{"formula": "LaMnAs", "sg": "P4/nmm", "xc": "DFT (PBE)", "total magnetic moment per atom [μB/atom]": 0.36}
{"formula": "Mg2SSe", "sg": "R-3m", "case": "(11-20) slab, 9.4 Å film", "xc": "DFT (LDA)", "remark": "doubtful: it includes the strain energy of another functional's geometry", "surface energy [J m⁻²]": 1.08}
{"formula": "Al2Se3", "sg": "R3", "case": "P substituting for Se (site 2 of 4), 1 in 24", "xc": "DFT (PBEsol)", "energy of substitution [eV]": 0.85}
{"formula": "ZrNb2CN2", "sg": "C2/m", "xc": "DFT (PBEsol)", "atomic volume [Å3/atom]": 11.1}
{"formula": "δ′-niobium nitride", "sg": "P6_3/mmc", "case": "(10-10) slab, 12.9 Å film", "xc": "DFT (LDA)", "remark": "doubtful: it includes the strain energy of another functional's geometry", "surface energy [J m⁻²]": 2.94}
{"formula": "SnPb3TeSe3", "sg": "Pm", "xc": "rVV10", "atomic volume [Å3/atom]": 31.7}
{"formula": "trigonal magnesium antimonide", "case": "neutral antimony vacancy, 30-atom cell, Sb-rich", "xc": "MACE-MPA-0 (machine-learned potential)", "defect formation energy [eV]": 2.11}
{"formula": "Hf3N2", "sg": "R3m", "case": "(11-20) slab, 6.4 Å film", "xc": "DFT (PBE)", "nearest-neighbor distance averaged over all atoms [Å]": 2.107, "film thickness measured between the outermost atomic centers [Å]": 4.804, "minimum nearest-neighbour distance [Å]": 2.022}
{"formula": "La3Sc", "sg": "Imm2", "case": "(100) slab, 9.0 Å film", "xc": "PET-OMAD-S (machine-learned potential)", "surface energy [J m⁻²]": 0.82}
{"formula": "TiMo3C2N2", "sg": "P-3m1", "case": "germanium-for-carbon substitution, 1 in 8", "xc": "DFT (r2SCAN)", "remark": "doubtful: it includes the strain energy of another functional's geometry", "energy of substitution [eV]": 3.65}
{"formula": "Ni2GeSi", "sg": "Pmn21", "xc": "SevenNet-0 (machine-learned potential)", "remark": "without LO-TO splitting", "highest Γ-point phonon frequency [cm^-1]": 340}
{"formula": "Sn2S3Te", "sg": "P3m1", "case": "neutral antisite tellurium on the tin sublattice (next to 6 S), 24-atom cell, from the pure elements", "xc": "rev-vdW-DF2", "defect formation energy [eV]": 1.45}
{"formula": "MgAg2", "case": "(001) film, about 10 Å thick ({0001} on the underlying hexagonal axes), with Hg for the outermost Ag", "xc": "DFT (PBEsol)", "remark": "doubtful: the cells may differ in a second way, such as a distortion that only some of them made, so their differences needn't come from the stated change", "work function φ [eV]": 4.14}
{"formula": "GeSi5N8", "sg": "R-3m", "case": "neutral interstitial nitrogen, 28-atom cell", "xc": "PBE+D3", "net spin magnetic moment per cell [μ_B]": 1, "maximum site-projected spin moment [μ_B]": 0.606}
{"formula": "MgHg2Te3", "sg": "I-4m2", "case": "(100) slab, 6.9 Å film", "xc": "DFT (r2SCAN)", "surface energy [J m⁻²]": 0.24}
{"formula": "Zr2Sn2S5Se3", "sg": "Cm", "case": "neutral Se-on-Sn antisite (next to 4 S and 2 Se), 24-atom cell", "xc": "hybrid DFT (HSE06)", "calculated largest energy gap near the Fermi level [eV]": 0.783, "calculated energy gap between occupied and unoccupied states [eV]": 0.783}
{"formula": "AgAsO3", "sg": "C2/c", "xc": "DFT (PBE)", "cell parameter a [Å]": 11.46, "cell parameter along the b axis [Å]": 11.08, "c [Å]": 5.202, "mass density [g cm⁻³]": 4.833, "nearest-neighbor distance averaged over all atoms [Å]": 1.809, "lattice angle β of the conventional cell [°]": 106.4}
{"formula": "tetragonal perovskite barium titanate", "case": "neutral barium vacancy, 40-atom cell", "xc": "PW91", "calculated largest energy gap near the Fermi level [eV]": 2.034, "calculated energy gap between occupied and unoccupied states [eV]": 0.000, "observed": "undoped BaTiO3 (P4mm): band gap = 3.1 eV (single crystal)"}
{"formula": "Li2NbBiO6", "sg": "R-3", "xc": "SevenNet-l3i5 (machine-learned potential)", "Hill-averaged shear modulus G_H [GPa]": 64.57, "Young's modulus (Voigt–Reuss–Hill average) [GPa]": 164.4, "c11 [GPa]": 210.4, "c12 [GPa]": 67.62, "c13 [GPa]": 87.44, "c33 [GPa]": 181.3}
{"formula": "HPbOBr", "sg": "Pnma", "case": "(100) slab, 10.9 Å film", "xc": "DFT (PBEsol)", "electron affinity χ [eV]": 3.81}
{"formula": "dhcp aluminum", "sg": "P6_3/mmc", "case": "neutral aluminum vacancy (site 1 of 2), 48-atom cell, from the pure elements", "xc": "PBEsol+D3(BJ)", "remark": "doubtful: it includes the strain energy of another functional's geometry", "defect formation energy [eV]": 0.93}
{"formula": "NaLi2TlTe3", "sg": "P4/mmm", "xc": "DFT (r2SCAN)", "atomic volume [Å3/atom]": 32.3}
{"formula": "WSSe", "sg": "R3m", "case": "two-dimensional crystal, 3 layers", "xc": "HSE06@PBE", "remark": "doubtful", "electron affinity χ [eV]": 4.81}
{"formula": "Ga2Al3AsSb4", "sg": "Imm2", "case": "(100) surface, 6.5 Å film", "xc": "DFT (LDA)", "ionization energy [eV]": 4.85}